At the r2SCAN-L level, the (101) surface of TiMo2Ga2 (P4/mbm) (9.1 Å film) (remark: doubtful: it includes the strain energy of another functional's geometry) shows a surface energy γ of 2.22 J/m2.
According to DFT (r2SCAN), BaCaSn(001) (#62) (t_film = 19.1 Å) has a surface energy γ of 0.60 J/m2.
At the PET-OMat-S (machine-learned potential) level, ScInZnSe3(010) (#11) (t_film = 7.7 Å) shows a surface energy γ of 0.35 J/m2.
According to MACE-MPA-0 (machine-learned potential), SrY2Ni4Ga2(010) (#12) (t_film = 6.1 Å) has a surface energy γ of 1.17 J/m2.
According to DFT (PBEsol), AgCuSb(100) (#139) (t_film = 8.3 Å) has a surface energy γ of 0.85 J/m2.
At the r2SCAN+D3(BJ)+SOC level, FrScSe2(11-20) (#194) (t_film = 8.0 Å) (remark: doubtful: it includes the strain energy of another functional's geometry) shows a surface energy γ of 0.46 J/m2.
At the SG4 level, TiW2AgAl5(010) (#42) (t_film = 6.7 Å) (remark: doubtful: it includes the strain energy of another functional's geometry) shows a surface energy γ of 2.00 J/m2.
According to BEEF-vdW, Na3Ba3AsSb2(10-10) (#189) (t_film = 7.2 Å) (remark: doubtful: it includes the strain energy of another functional's geometry) has a surface energy γ of 0.60 J/m2.
At the hybrid DFT (HSE06) level, Zr3Ru2NiGa3(10-10) (#189) (t_film = 12.3 Å) (remark: doubtful: it includes the strain energy of another functional's geometry) shows a surface energy γ of 2.18 J/m2.
At the MS-PBEl level, TaIr8(110) (#139) (t_film = 11.6 Å) (remark: doubtful: it includes the strain energy of another functional's geometry) shows a surface energy γ of 3.11 J/m2.
According to r2SCAN+SOC, the (010) surface of MnP-type IrSi (Pnma) (6.5 Å film) (remark: doubtful: it includes the strain energy of another functional's geometry) has a surface energy γ of 2.00 J/m2.
At the PET-OMat-S (machine-learned potential) level, the (100) surface of SrAuCuGe2 (I-4m2) (6.5 Å film) shows a surface energy γ of 0.76 J/m2.
At the hybrid DFT (HSE06) level, the (001) surface of NpSi (Cmcm) (17.0 Å film) (remark: doubtful: it includes the strain energy of another functional's geometry) shows a surface energy γ of 1.29 J/m2.
At the rVV10 level, the (100) surface of U2Ir2In (P4/mbm) (11.4 Å film) shows a surface energy γ of 1.84 J/m2.
According to PET-OMAD-S (machine-learned potential), ZrCd(110) (#129) (t_film = 6.5 Å) has a surface energy γ of 1.41 J/m2.
At the PET-OMat-S (machine-learned potential) level, AgZn4(001) (#71) (t_film = 20.4 Å) shows a surface energy γ of 0.94 J/m2.